{"compound": "defect complex of an oxygen vacancy and an added sulfur atom near the a-SiO₂/a-InGaZnO₄ heterointerface", "system": "at a depth of 0.8 Å in amorphous InGaZnO₄ from interface 1", "method": "HSE06", "remark": "one site in one model; the glass itself may hold the carrier; this method missed its lab check", "E_t − E_v (+2/0), a-InGaZnO₄ [eV]": 1.81}
{"compound": "defect complex of an oxygen vacancy and an added nitrogen atom near the a-Al₂O₃/a-InGaZnO₄ heterointerface", "system": "at a depth of 1.5 Å in amorphous InGaZnO₄ from interface 1", "method": "HSE06", "remark": "one site in one model; the glass itself may hold the carrier; the passivant doesn't stay bonded at the defect; the defect moves or rebonds away from this site; a nearby site is lower; a lower state of another sort isn't counted; its depth differs with its charge; this method missed its lab check", "E_t − E_v (+4/+3), a-InGaZnO₄ [eV]": 1.64}